* spinel CdLu$_{2}$S$_{4}$(110) surface, outermost layer a half-occupied layer of Lu, subsurface S, from the bulk band edges: HSE06 ionization potential 5.91 eV
* rock-salt ClNa(110) surface, outermost layer ClNa, subsurface ClNa, from the bulk band edges: r2SCAN ionization potential 7.04 eV [measured: ClNa (Fm-3m): ionisation energy = 9 eV]
* CsS$_{2}$Sb(100) surface in P2$_{1}$/c, outermost layer Cs, subsurface S, from the bulk band edges: HSE06 ionization potential 4.56 eV
* BaCrSeO6 in C2, (10-1) surface, ending in O over BaCrSeO3, from the bulk band edges: r2SCAN ionization potential 5.39 eV
* Ag$_{2}$MnO$_{8}$SrV$_{2}$(110) surface in C2/c, outermost layer O (out of AgVO$_{2}$), subsurface O, AgO, V, AgVO (out of AgVO$_{2}$) and O, from the bulk band edges: r²SCAN+U ionization potential 6.60 eV
* olivine-type Ca$_{2}$S$_{4}$Sn(100) surface, outermost layer Ca, subsurface 2 S, from the bulk band edges: HSE06 ionization potential 7.21 eV
* Ba2LuSbO6 in Fm-3m, (100) surface, ending in LuSbO4 over O, from the bulk band edges: r2SCAN ionization potential 5.84 eV
* ordered Cd$_{0.875}$Zn$_{0.125}$Te(210) surface in F$\bar{4}$3m, outermost layer a half-occupied layer of Cd, subsurface Te, from the bulk band edges: r²SCAN+rVV10 ionization potential 5.59 eV